At the SevenNet-0 (machine-learned potential) level, ordered Sc$_{0.6}$Al$_{0.4}$N (#12) shows a mean atomic volume of 10.4 A^3/atom.